Computed values

Crystal	Symmetry	Case	Method	Result
CuAlGeSe4	I-4, No. 82	-	an independent-particle absorption spectrum (r2SCAN+rVV10, shifted to HSE06's gap)	calculated blueshift of the optical absorption onset from the electronic band gap 0.14 eV; double refraction for 589 nm light 0.187; index of refraction at 589 nm 3.28
NaZnP	P4/nmm, No. 129	-	PBEsol, with HSE06's band energies	acoustic phonon contribution to electron resistivity (to the nearest 5%) 10 %; electron momentum scattering time 24 fs; mobility of electrons along the most favourable axis, calculated with full matrix elements 210 cm² V⁻¹ s⁻¹; magnitude of the Seebeck coefficient at an electron concentration of 10¹⁸ cm⁻³ in that model 350 μV K⁻¹; DOS effective mass m*d of electrons with HSE06 band energies 0.46 m0; basal-plane electron mobility (tetragonal, trigonal or hexagonal crystal) 210 cm² V⁻¹ s⁻¹
MgAl2	Fd-3m, No. 227	-	r2SCAN	density 2.36 g/cm^3; formation energy with respect to competing phases 1 meV/atom; cohesive energy per atom 2.97 eV/atom; Fermi-level density of states 0.33 per eV per atom
Cu2CdSiS4	Pmn21	-	strained cells' levels (r2SCAN, without spin-orbit coupling)	deformation potential Ξ of the conduction band 6.0 eV
antifluorite Mg2Si	-	-	r2SCAN	κL along the highest-κ direction at 300 K (r2SCAN, BTE) 12.46 W/m·K
ordered Bi2Te1.5S1.5	Cm, No. 8	temperature: 300	r2SCAN+rVV10	κph ∥ c (300 K, BTE, r2SCAN) 1.81 W/m·K
Zr4CoN2	Cmcm	-	a learned potential, at 300 K with vibrations, on a structure that the potential relaxed and DFT didn't	vibrationally corrected equilibrium volume at 300 K (machine learning interatomic potential) 14.88 Å^3/atom
Ge3Te2Se	P-3m1, No. 164	-	HSE06	calculated bandgap energy 0.42 eV